DFT results

formula & space group & case & theory & remark & e²Qq/h of ¹¹⁵In [MHz] & Voronoi spin population of the atom [electrons] \\
\hline
bixbyite In$_2$O$_3$ & Ia-3, cubic & selenium replacing oxygen, charge +1, spin 1/2, about C1 symmetry, nucleus: In with 6 O at 2.16 to 2.22 Å, 3.44 Å from the atom with the most spin & r²SCAN on HSE06 geometries & this charge is never the stable one & 161 & -0.004 \\